Simulation summary

crystal, symmetry, system, method, remark, result
Ge5S2Te3, Cm, "(010) slab, 8.0 Å thick film", HSE06@PBE, -, calculated energy band gap 1.2 eV
Fe-Co compound Fe2Co5, C2/m, -, PET-OMat-S (machine-learned potential), without LO-TO splitting, highest optical phonon frequency at Γ 275 1/cm
In2PSb, R3m, "(11-20) slab, 8.8 Å thick film", DFT (PBE), -, electron affinity (EA) 3.9 eV
W2MoS4Se2, Cm, "sheet, 1 layer", rev-vdW-DF2, -, ionization potential (IP) 5.8 eV